Calculated properties

With r2SCAN+rVV10 with HSE06 band edges, we obtain for As on Se's site in Ba2P2Se6 [P21/c] (site 4e at 0.33 0.52 0.26) a spectral width of the emission at T = 300 K (e⁻ capture, initial q = 0) of 0.36 eV.
With r2SCAN+rVV10, we obtain for a (001)-oriented surface of nickel phosphorus triselenide (NiPSe3) [#12] (outermost layer 3 Se, subsurface P, from the bulk band edges) an electron affinity (EA) of 4.44 eV.
Calculations on a vacancy on the As sublattice (V_{As}) in Ca2BiO2(AsO4) [#36] with r2SCAN with HSE06 band edges (remark: further charges may be stable) yield an ε(2-/3-) − Ev of 2.17 eV, an Ec − ε(2-/3-) of 2.36 eV, an ε(3-/5-) − Ev of 2.58 eV and an Ec − ε(3-/5-) of 1.95 eV.
With r2SCAN with HSE06 band edges, we obtain for C on O's site in P2Te2O9 [Cc] (site 4a at 0.07 0.09 0.17) (remark: further charges may be stable) a number of unpaired electrons (q = +4) of 0.00, a number of unpaired electrons (q = +3) of 1, a number of unpaired electrons (q = +2) of 0.00, a number of unpaired electrons (q = 0) of 2, a number of unpaired electrons (q = -1) of 1 and a number of unpaired electrons (q = -2) of 0.00.
With r2SCAN meta-GGA, we obtain for a (10-11)-oriented surface of Ti2ZnC MAX phase (outermost layer Ti, subsurface C and, on the other side, outermost layer Zn, subsurface Ti and C) an average surface energy of 1.92 J/m2 and an average isotropic surface stress (positive = tensile) of 0.7 N/m.
With HSE06 hybrid DFT, we obtain for the Ag interstitial (Ag_{i}) in diamond cubic elemental silicon an ε(1+/0) − Ev of 1.12 eV and an Ec − ε(1+/0) of 0.03 eV.
Calculations on a (001)-oriented surface of BaZn2Si2 [#139] (outermost layer a half-occupied layer of Ba, subsurface Si) with r2SCAN meta-GGA yield a perpendicular relaxation of the outermost barium atoms away from the slab's central plane of -0.03 angstrom.
Calculations on a (100)-oriented surface of Gd2NCl3 [#60] (outermost layer Cl, subsurface Gd, from the bulk band edges) with HSE06 hybrid DFT yield an E_vac − E_VBM of 7.51 eV.
Calculations on a neutral vacancy on the Mo sublattice (V_{Mo}) in Mo3B2 [#127] (site 2a at 0 0 0, Mo-rich) with r2SCAN meta-GGA yield an E_form of 1.44 eV.
Calculations on Hf2ZrN2 [R-3m] with r2SCAN meta-GGA yield a shortest Hf–N bond length of 2.27 angstrom and a shortest Zr–N bond length of 2.29 angstrom.
Calculations on a Li-on-Zn substitution (Li_{Zn}) in Zn2SeS [#115] (in the growth that favours it most) with r2SCAN with HSE06 band edges (remark: further charges may be stable) yield an E_f(q = +1, EF = E_VBM) of 1.71 eV, an E_f(q = 0, EF = E_VBM) of 0.94 eV and an E_f(q = -1, EF = E_VBM) of 1.33 eV.
With HSE06 hybrid DFT, we obtain for Mo on Zn's site in ZnMo2O7 [P21] an ε(1+/0) − Ev of 3.93 eV, an Ec − ε(1+/0) of 0.93 eV, an ε(0/1-) − Ev of 4.24 eV and an Ec − ε(0/1-) of 0.61 eV.
With r2SCAN with HSE06 band edges, we obtain for a vacancy on the P sublattice (V_{P}) in Na2Ge3P3 [#12] (site 4i at 0.25 0 0.8) an ε(0/1-) − Ev of 0.78 eV and an Ec − ε(0/1-) of 0.95 eV.
With r2SCAN with HSE06 band edges, we obtain for an O-on-N substitution (O_{N}) in Sr2TaN3 [#36] (site 8b at 0.14 0.2 0.53, in the growth that favours it most) (remark: further charges may be stable) an E_f(q = +1, EF = E_VBM) of -1.86 eV and an E_f(q = -1, EF = E_VBM) of 4.59 eV.
Calculations on the O self-interstitial (O_{i}) in lithium niobate-type magnesium titanium trioxide with r2SCAN with HSE06 band edges (remark: further charges may be stable) yield an ε(3+/1+) − Ev of 0.96 eV, an Ec − ε(3+/1+) of 4.15 eV, an ε(1+/0) − Ev of 1.52 eV, an Ec − ε(1+/0) of 3.59 eV, an ε(0/2-) − Ev of 2.97 eV and an Ec − ε(0/2-) of 2.14 eV.
With r2SCAN meta-GGA, we obtain for a (112)-oriented surface of Cu3SiO4 [#121] (outermost layer O, subsurface Cu3Si and, on the other side, outermost layer 3 O, subsurface Cu3Si) an average surface energy of 0.80 J/m2 and an average isotropic surface stress (positive = tensile) of 0.4 N/m.
With r2SCAN meta-GGA, we obtain for a dilute Cu solute in EuCdPb [#186] (remark: it replaces Cd) a dissolution energy at saturation of 0.20 eV and a volume difference relative to the pure host of -14.2 Å³ per solute atom.
Calculations on the S self-interstitial (S_{i}) in Cd5OS4 [#119] (in the growth that favours it most) with r2SCAN with HSE06 band edges yield a defect formation energy at mid-gap of 1.56 eV.
Calculations on CoV2Te6 [#12] with r2SCAN+rVV10 yield an E_exf of 24.9 meV/Å², an energy of exfoliation of 101 meV/atom, an interlayer binding energy without relaxation of the isolated layer of 30.4 meV/Å², a N(EF) of the monolayer of 0.31 per eV per atom and a work function of the layer of 5.07 eV.
With r2SCAN+rVV10, we obtain for a (100)-oriented surface of orthorhombic germanium disulphide [#43] (outermost layer a half-occupied layer of Ge, subsurface S, from the bulk band edges) an electron affinity (EA) of 4.04 eV.
Calculations on a neutral vacancy on the In sublattice (V_{In}) in InAl3N4 [#8] (In-rich) with r2SCAN meta-GGA yield a formation energy without structural relaxation of 6.06 eV and a ΔM_tot of 3 Bohr magnetons.
With r2SCAN meta-GGA, we obtain for a (100)-oriented surface of GaCrTaO6 [#102] (outermost layer 3 O, subsurface GaCrTa, from the bulk band edges) an electron affinity (EA) of 6.55 eV.
Calculations on Sb on Al's site in InAlSb2 [R3m] with HSE06 hybrid DFT yield an ε(2+/1+) − Ev of 0.24 eV, an Ec − ε(2+/1+) of 0.92 eV, an ε(1+/0) − Ev of 0.59 eV and an Ec − ε(1+/0) of 0.58 eV.
Calculations on La2GeBrCl [#156] with r2SCAN+rVV10 yield a distance to the convex hull of 3 meV/atom, an E_coh of 4.94 eV/atom and a calculated density of 4.93 g/cc.